Within DFT-PBE, Na2ZnGe (space group No. 63) (+2.4% shear, axes [010] and [100]) (remark: doubtful) is found to have a DOS near EF (about ±0.2 eV) of 0.084 states/eV per atom. Within DFT-PBE, TiMoSi4 (space group F222) is found to have a cell volume per atom of 13.9 Å^3/atom. Within PET-OMat-S (machine-learned potential), MgCdGe2P4 (space group No. 82) ((001) biaxial strain, ε = -2.4%) is found to have a cell volume per atom of 22.3 Å^3/atom. Within DFT-PBEsol, ordered Ge0.5Si0.5O2 (space group No. 65) (uniaxial strain ∥ [100]: +2%) is found to have a lattice parameter a of 6.183 Å, a b lattice parameter of 6.142 Å, a unit cell dimension c of 2.766 Å, a ρ_calc of 5.207 g/cm^3, a mean NN distance of 1.820 Å and a shortest Si–neighbor distance in the first coordination shell of 1.790 Å.